1. orthorhombic C7BrF4N in Pna2_1, No. 33: DFT (LDA) calculated minimum vertical band gap 3.294 eV
2. orthorhombic Zr3Sc3Rh4In6 in Amm2, No. 38, under 4 GPa: SCAN+rVV10 V/N 18.9 A^3/atom